{"formula": "CNNb2", "sg": "#166", "case": "(0001) in-plane biaxial strain of +3.6%", "xc": "SevenNet-l3i5 (machine-learned potential)", "atomic volume [Å^3/atom]": 12}
{"formula": "Cs2MgH2F2", "sg": "I4/mmm", "case": "+1.5% uniaxial strain along [001]", "xc": "PBEsol", "calculated smallest direct gap [eV]": 3.577}
{"formula": "B2CNi2Pr", "sg": "#139", "case": "(110) in-plane biaxial strain of -1.2%", "xc": "PBEsol", "remark": "doubtful: the cells may be in different spin or electronic states, so their differences needn't come from the stated change", "total magnetic moment per atom [μB per atom]": 0.3}
{"formula": "Nb2SeTe3", "case": "2D form, using the Hf2Te3Se cell parameters", "xc": "HSEsol", "remark": "doubtful: this k-mesh is coarse for a metal", "work function Φ [eV]": 5.2}